Within LAK on r2SCAN geometries, an In atom (bonded to 5 O at 2.07 to 2.32 Å) in non-crystalline In–Ga–Zn oxide with [In]:[Ga]:[Zn] = 3:1:1 (defect-free quenched configuration #2) (remark: such values missed their lab check, which had only other elements; a learned potential made the glass) is found to have an indium-115 quadrupolar coupling C_Q of 196 MHz.
Within LAK on r2SCAN geometries, an In atom (bonded to 6 O at 2.08 to 2.40 Å) (the higher in coupling of 2 such) in non-crystalline In–Ga–Zn oxide with [In]:[Ga]:[Zn] = 4:2:3 (defect-free quenched configuration #2) (remark: such values missed their lab check, which had only other elements; a learned potential made the glass) is found to have an indium-115 quadrupolar coupling C_Q of 274 MHz.
An In atom (bonded to 6 O; 2.78 Å from the defect) at an O vacancy (charge +2; the missing O was bonded to 2 In, 1 Ga and 1 Zn; nearest metals In at 2.0 Å, Zn at 2.1 Å, Ga at 2.3 Å, In at 2.8 Å and In at 2.8 Å) in melt-quenched amorphous InGaZnO₄ (quench rate 3 K/ps) was studied in r²SCAN (remark: such values missed their lab check, which had only other elements; a learned potential made the glass; includes a lasting rearrangement of the glass), where its indium-115 quadrupolar coupling C_Q equals 325 MHz and its asymmetry parameter η of the electric field gradient tensor equals 0.45.
Within LAK on r2SCAN geometries, an In atom (with a share of the trapped electrons; neighbours O at 2.12, 2.33 and 2.40 Å; H at 2.43 Å; nearest metal In at 2.84 Å; 1.89 Å from the defect) at an O vacancy holding one H (charge -1; as H on metal; the missing O was bonded to 3 In and 1 Zn; nearest metals In at 1.9 Å, Zn at 2.3 Å, In at 2.3 Å, In at 2.5 Å and In at 3.7 Å) in non-crystalline In–Ga–Zn oxide with [In]:[Ga]:[Zn] = 5:1:3 (remark: such values missed their lab check, which had only other elements; a learned potential made the glass; it may ionize in a larger cell; metals trap two of the electrons, and in HSE06 such forms are almost never as stable as charge +1) is found to have an indium-115 quadrupolar coupling C_Q of -420 MHz and an asymmetry parameter η of the electric field gradient tensor of 0.55.
Within r2SCAN with semicore states, an In atom (bonded to 5 O at 2.10 to 2.30 Å) in In-Zn-O in the amorphous phase (In:Zn at. ratio 1:2) (defect-free quenched configuration #1) (remark: such values missed their lab check, which had only other elements; a learned potential made the glass) is found to have an indium-115 quadrupolar coupling C_Q of -280 MHz.
Within HSE06 on r2SCAN geometries, an In atom (bonded to 6 O; 3.96 Å from the defect) at an O vacancy holding one H (charge -1; as H on metal; the missing O was bonded to 2 In and 1 Ga; nearest metals In at 1.9 Å, Ga at 2.1 Å, In at 2.3 Å, Zn at 2.7 Å and Zn at 3.2 Å) in non-crystalline In–Ga–Zn oxide with [In]:[Ga]:[Zn] = 2:1:1 (remark: such values missed their lab check, which had only other elements; a learned potential made the glass; it may ionize in a larger cell; metals trap two of the electrons, and in HSE06 such forms are almost never as stable as charge +1) is found to have an indium-115 quadrupolar coupling C_Q of -199 MHz.
Within HSE06 on r2SCAN geometries, an In atom (bonded to 6 O; 2.70 Å from the defect) at interstitial H (charge +1; as a hydroxyl; nearest metals Zn at 2.4 Å, Zn at 2.6 Å, In at 2.7 Å, In at 2.9 Å and Zn at 3.0 Å) in non-crystalline In–Ga–Zn oxide with [In]:[Ga]:[Zn] = 5:1:6 (remark: such values missed their lab check, which had only other elements; a learned potential made the glass) is found to have an indium-115 quadrupolar coupling C_Q of -234 MHz.
Within HSE06 on r2SCAN geometries, an In atom (bonded to 5 O and 1 H; to 6 O without the defect; 2.14 Å from the defect) at an O vacancy holding one H (charge +1; as H on metal; the missing O was bonded to 3 In and 1 Zn; nearest metals Zn at 2.0 Å, In at 2.2 Å, In at 2.2 Å, In at 2.7 Å and Zn at 3.3 Å) in In-Zn-O in the amorphous phase (In:Zn at. ratio 1:1) (remark: such values missed their lab check, which had only other elements; a learned potential made the glass) is found to have an indium-115 quadrupolar coupling C_Q of -102 MHz.
An In atom (bonded to 6 O; 3.07 Å from the defect) at interstitial H (charge +1; as a hydroxyl; nearest metals In at 2.6 Å, In at 2.6 Å, In at 3.0 Å, In at 3.1 Å and In at 3.2 Å) in amorphous In-Ga-Zn oxide (In:Ga:Zn = 10:1:1) was studied in LAK on r2SCAN geometries (remark: such values missed their lab check, which had only other elements; a learned potential made the glass; includes a lasting rearrangement of the glass), where its indium-115 quadrupolar coupling C_Q equals 152 MHz.
Within HSE06 on r2SCAN geometries, an In atom (bonded to 6 O at 2.07 to 2.49 Å) in non-crystalline In–Ga–Zn oxide with [In]:[Ga]:[Zn] = 3:1:2 (defect-free quenched configuration #3) (remark: such values missed their lab check, which had only other elements; a learned potential made the glass) is found to have an indium-115 quadrupolar coupling C_Q of 295 MHz.
Within HSE06 on r2SCAN geometries, an In atom (bonded to 6 O; 3.22 Å from the defect) at interstitial H (charge -1; as a hydroxyl; nearest metals In at 2.5 Å, In at 2.5 Å, In at 2.8 Å, In at 3.0 Å and In at 3.1 Å) in amorphous In-Ga oxide (In:Ga = 3:1) (remark: such values missed their lab check, which had only other elements; a learned potential made the glass; it may ionize in a larger cell; metals trap two of the electrons, and in HSE06 such forms are almost never as stable as charge +1; includes a lasting rearrangement of the glass) is found to have an indium-115 quadrupolar coupling C_Q of 285 MHz.
Within LAK on r2SCAN geometries, an In atom (bonded to 6 O at 2.10 to 2.36 Å) in amorphous In₂O₃ (a-In₂O₃) (defect-free quenched configuration #2) (remark: such values missed their lab check, which had only other elements; a learned potential made the glass) is found to have an indium-115 quadrupolar coupling C_Q of -156 MHz.